Calculated properties

r²SCAN gives Cd at the Ti position in titanium aluminum carbide (Ti2AlC) (space group P6_3/mmc, hexagonal) a Bader charge of Cd of -0.06 e, a magnetic moment of Cd of 0 μB, a relaxation volume of 4.8 Å³, a shortest Cd-C distance of 2.44 Å, a shortest Cd-Al distance of 2.79 Å and a shortest Cd-Ti distance of 3.08 Å.

ωB97M-V/C-PCM//B3LYP-D4 predicts that the aqueous cleavage of the In-N bond of InF2(H2O)-NHIn(OH)2(H2O) (a cluster model of InN) by H2O2 (keeping its O-O bond) (3 further explicit waters, etchant at 1 mol/L, a path on which the metal first binds the new group) (remark: this method missed its lab check; includes the metal's uptake of water; the metal may hold too few waters; forms with a further bridge, which can be much lower, were left out) has a Gibbs energy of the reactant complex relative to the separated reactants (25 °C) of -72.9 kJ/mol, a Gibbs energy of the first transition state relative to the separated reactants (In-O forms, 25 °C) of -38.2 kJ/mol, a Gibbs energy of the intermediate relative to the separated reactants (with the bond whole and a new group other than water on the metal, 25 °C) of -72.2 kJ/mol, a Gibbs energy of the second transition state relative to the separated reactants (In-N breaks and 2 H transfers, 25 °C) of -1.6 kJ/mol and a Gibbs energy of the product complex relative to the separated reactants (25 °C) of -87.8 kJ/mol.

r2SCAN+rVV10 predicts that the reaction Si-Si + HBr → Si-Br + H-Si of one molecule with one Si-Si bond in a-SiOₓ (x = 1.75, Si40O70 model) (at a 2.38 Å bond chosen as representative, where the Si under attack is bound to 3 O and 1 Si and the departing Si to 3 O and 1 Si, the latter's back bonds at 107°, 108° and 118° to the bond) (remark: barely checked against measurements; the glass is a bond-switching model; other bonds change too; probably about 0.2 eV too low, to judge by coupled cluster on molecules) has a transition-state energy (relative to the free gas and the empty glass) of 1.48 eV and an activation barrier (from the molecule's lowest state beside the bond) of 1.39 eV.

r²SCAN predicts that a Zn atom (bonded to 5 O; to 6 O without the defect; 3.14 Å from the defect) at interstitial H (charge -1; as a hydroxyl; nearest metals Ga at 2.3 Å, Ga at 2.4 Å, Ga at 2.6 Å, Ga at 2.7 Å and Zn at 3.1 Å) in amorphous gallium zinc oxide with an atomic Ga:Zn ratio of 5:1 (remark: not checked against measurements; a learned potential made the glass; metals trap two of the electrons; without the cell's charged background, about 0.2 eV higher per unit of positive charge; with the core hole its sign may differ) has an initial-state Zn 1s binding-energy shift (relative to its element's mean in the defect-free film) of -0.30 eV and an initial-state Zn 1s binding-energy shift (relative to the same atom without the defect) of 0.15 eV.

r²SCAN predicts that a Si vacancy near the interface of nitrided SiO2 on Si(110) (distance to interface 1: 2.7 Å, within Si, site coordination: 4 Si, Fermi level: Si VBM, reference phase: Si) (remark: one site in one model; a nearby site is lower; a lower state of another sort isn't counted; not checked against measurements) has a formation energy (charge -2) of 4.90 eV.

rev-vdW-DF2//r2SCAN+rVV10 predicts that the etch step (*O)2SiF2 + HF(g) → (*O)SiF3 + *OH (HF breaking the Si-O back bond; once the site has reacted with 1 HF) on α-cristobalite SiO2(101) with 4.9 NH2 per nm² (1.63 nm² slab model) (remark: r2SCAN+rVV10 missed its lab check on barriers; the surface is metastable, as it has a lower form) has an activation barrier (from the adsorbed state) of 1.34 eV, a transition-state energy (relative to the separated reactants) of 0.75 eV and a reverse barrier of 0.85 eV.

ωB97X-D3(BJ) gives the transition state of the gas-phase oxidative addition NbCp(CO)3 + SiH2Cl2 → NbH(SiHCl2)Cp(CO)3 (singlet path, step 2 of 2) a magnitude of the imaginary frequency of 133 cm-1, a C-H distance (additional bond between the two reactants) of 1.87 Å, a C-H Mayer bond order (additional bond between the two reactants) of 0.14, a C-Si distance (additional bond between the two reactants) of 2.65 Å, a C-Si Mayer bond order (additional bond between the two reactants) of 0.13 and a total Hirshfeld charge on the first reactant's atoms of 0.24 e.

harmonic transition-state theory on r2SCAN+rVV10//rev-vdW-DF2 predicts that the reaction MoO(PhEt)* → Mo(PhEt)* + O* on Mo(321) precovered with 13.2 O per nm² (1.67 nm² cell, PhEt: ethylbenzene) (remark: the same calculation in rev-vdW-DF2 missed its lab check on clean surfaces' barriers; the layer has a lower arrangement that the search missed; the barrier may be too high, as the path starts above the reactants' lowest state; may be too fast, as any rise to the separated fragments isn't counted) has a log10 of the forward rate constant in s⁻¹ (200 °C) of -8.1, a log10 of the forward rate constant in s⁻¹ (300 °C) of -4.4 and a log10 of the forward rate constant in s⁻¹ (400 °C) of -1.8.

r2SCAN + T-matrix and Boltzmann transport gives Mn at the Zn position in zinc indium gallium oxide (ZnInGaO4) (space group R3m, rhombohedral) (ordered model, q = +3, spin moment 2 μ_B, without phonon-carrier scattering, n_def = 1×10²⁰ cm⁻³) (remark: this method missed its lab check on dopants that give free carriers; the defect's scattering is probably a little low; leaves out scattering by the defect's spin or reorientation; the real, disordered material conducts heat much less well) a lattice thermal conductivity at 300 K (perpendicular to c) of 18.0 W/(m K) and a lattice thermal conductivity at 300 K (along c) of 12.1 W/(m K).

r2SCAN ΔSCF gives Te at the O position in monoclinic HfO2 (charge +2, on the O site with 3 Hf at 2.04 to 2.14 Å, atom: Hf with 6 O at 2.02 to 2.44 Å and 1 Te at 2.60 Å, 2.5 Å from the defect) (remark: such values missed their lab check, which had only other elements; the frozen core may make Hf's shifts 10 to 20% too large) an initial-state part of the Hf 4f shift (relative to the perfect crystal) of 0.36 eV.

HSE06 predicts that F on O's site next to Ti on Hf's site in HfZrO4 (space group Pc) (polar orthorhombic phase, Hf and Zr in alternate (001) planes, charge +2, spin 1/2, on the O site with 1 Hf and 2 Zr at a mean 2.11 Å, about C1 symmetry, nucleus: Hf with 7 O at 2.11 to 2.22 Å, 2.16 Å from the atom with the most spin) has a net spin on the atom (in its Voronoi cell) of -0.007 electrons, a net p spin on the atom (in its PAW sphere) of -0.001 electrons and a net d spin on the atom (in its PAW sphere) of -0.006 electrons.

r²SCAN predicts that C on O's site with added H near the interface of amorphous SiO2 on β-Ga2O3(-201) (3.2 Å into the β-Ga2O3 from interface 1) (remark: one site in one model; the passivant doesn't stay bonded at the defect; its depth differs with its charge; not checked against measurements) has a binding energy (positive if bound) relative to a free H atom (charge -1 before and after) of 3.90 eV and a binding energy (positive if bound) relative to a free H atom (Fermi level at the CBM of β-Ga2O3) of 2.35 eV.

RPBE predicts that an isolated Pd atom on TiN(111) capped with a complete layer of O on the lattice sites of the next N layer (unreacted with the surface) (remark: the same calculation in r2SCAN+rVV10 missed its lab check; an idealized termination) has a binding energy against the free atom (positive if bound) of 0.85 eV.

CCSD(T)//ωB97X-D3(BJ) gives the protolytic elimination of C2H6 from Ga(C2H5)2F + HF to form Ga(C2H5)F2 in the gas phase (remark: the same calculation in ωB97M-V missed its lab check on activation energies; its basis overbinds saddles with such heavy atoms, so the barrier is probably too low) an activation enthalpy at 298 K (from separated reactants, singlet path) of 31.4 kJ/mol.

HSE06 ΔSCF on r2SCAN+rVV10 geometries gives a surface Ge atom (bonded to 3 Ge, and to N of the adsorbate; 0.6 Å below the adsorbate-free surface's top heavy atom) beside the adsorbed product of the step SiH(NMe2)3 → SiH(NMe2)2* + NMe2* on bare Ge(100) slab with p(2×2) dimer buckling (areal coverage of 0.78 per square nanometer) (remark: its lab check passed, but had no case like this; a 3p hole stands in for the 3d one; the product may have lower forms) a core-level Ge 3d5/2 binding energy (from the vacuum level of the adsorbate-free surface, calibrated to one measured line) of 34.34 eV and a core-level Ge 3d5/2 binding-energy shift (relative to the substrate's own line) of 0.52 eV.

r²SCAN predicts that an O atom (bonded to 1 Ga and 2 Zn; to 1 In, 1 Ga and 2 Zn without the defect; 2.71 Å from the defect) at interstitial H (charge -1; as H on metal; nearest metals In at 1.8 Å, Zn at 2.1 Å, Ga at 2.7 Å, Zn at 3.1 Å and Ga at 3.5 Å) in amorphous In-Ga-Zn oxide (In:Ga:Zn = 3:2:1) (remark: such values missed their lab check; a learned potential made the glass; usually not the lowest form at this charge) has a quadrupole coupling C_Q of ¹⁷O of 4.77 MHz and a field-gradient asymmetry η of 0.55.

ωB97X-D3(BJ) predicts that the TiBr4 + TiCl4 → TiBr3Cl + TiBrCl3 TS (ligand exchange, gas phase) (step 1 of the 2-step singlet mechanism) has a Ti-Br distance (bond that the reaction forms) of 3.05 Å and a Ti-Br Mayer bond order (bond that the reaction forms) of 0.22.

r²SCAN predicts that the P interstitial in iridium oxide (IrO2) (space group P4_2/mnm, tetragonal) (p(PH3) = p(H2) = 1 bar, assuming no compound formation) (remark: not checked against measurements) has a log10 of the solubility in P atoms per host atom (100 °C) of -22.2, a log10 of the solubility in P atoms per host atom (400 °C) of -12.3 and a log10 of the solubility in P atoms per host atom (800 °C) of -7.5.

PBEsol on HSE06 geometries predicts that La on Zr's site next to La on Zr's site in ZrSiO4 (space group I41/amd) (charge +2, spin 2, about C2 symmetry, nucleus: Zr with 8 O at 2.05 to 2.30 Å, 2.11 Å from the atom with the most spin, mean of 2 alike) (remark: the defect's images may have set the spin's place; the isotropic part lacks core polarization) has an axial ⁹¹Zr hyperfine coupling b (A∥ = a + 2b) of 0.12 MHz.

PBEsol on r2SCAN geometries predicts that one impact of a neutral 50 eV Ar atom on isolated graphene monolayer (normal incidence, impact line 0.76 Å from one top C atom and 0.86 Å from another top C atom, slab at 0 K) (remark: not checked against measurements; one trajectory, not a mean) has a lasting energy change (of the relaxed slab and whatever left it, at rest, over the untouched slab and the free projectile) of 10.59 eV.

DD-RSH-CAM gives Er at the B position in c-BN (remark: not converged with the cell's size) a zero phonon line (electron capture at charge +1) of 5.90 eV, a relaxation energy (electron capture at charge +1) of 0.75 eV, a mean phonon energy (electron capture at charge +1) of 96 meV, a classical barrier to nonradiative capture (electron capture at charge +1) of 8.91 eV, an emission peak if radiative (electron capture at charge +1) of 5.15 eV and an emission width at 300 K (electron capture at charge +1) of 0.64 eV.

r2SCAN+rVV10 with HSE06 band edges gives interstitial Ti in cristobalite-like GeSe2 (space group I-42d) (remark: a lower state may be missing; a charge may not be stable; such peaks were too low in GaN) an emission peak if radiative (electron capture at charge +2) of 1.06 eV.

harmonic transition-state theory on rev-vdW-DF2 gives the reaction Al(CH3CH(CH2)CH3)2(EtCp)* → Al(CH3CH(CH2)CH3)2* + (EtCp)* on Al/Ir-terminated IrAl(110) (remark: this method missed its lab check on barriers; an adsorbate's ring lies on the surface, and has nearly left its metal; no saddle was found on the path) a log10 of the forward rate constant in s⁻¹ (200 °C) of 8.6, a log10 of the forward rate constant in s⁻¹ (300 °C) of 9.8 and a log10 of the forward rate constant in s⁻¹ (400 °C) of 10.5.

HSE06 on r2SCAN geometries gives a Ga atom (bonded to 4 O; 3.33 Å from the defect) at an O vacancy (charge +2; the missing O was bonded to 2 Ga and 1 Zn; nearest metals Ga at 2.1 Å, Zn at 2.6 Å, Zn at 3.0 Å, Ga at 3.3 Å and Zn at 3.4 Å) in amorphous Ga-Zn oxide (Ga:Zn = 1:5) (remark: such values missed their lab check; a learned potential made the glass) a quadrupole coupling C_Q of ⁷¹Ga of 13.6 MHz.